[PBEsol] Ti6O11Cl (space group No. 8), dopants on mutually distant sites: shortest distance between the two Cl atoms = 4.756 Å
[r2SCAN] Ca2Hf2Ge2O9Cl (space group No. 1), middle pair: shortest distance between the two Cl atoms = 3.735 Å